Simulation summary

| Crystal | Space group | System | Functional | Remark | Maximum zone-center phonon frequency (no LO-TO splitting) [cm-1] |
|---|---|---|---|---|---|
| Sc$_{5}$Co$_{4}$Ni | P4/mmm, No. 123 | +2.4% strain along [100], no Poisson relaxation | DFT-PBEsol | without LO-TO splitting | 299 |
| Cd$_{4}$Hg$_{2}$STe$_{5}$ | P3m1, No. 156 | -2% (0001) biaxial strain | DFT-r2SCAN | without LO-TO splitting | 264 |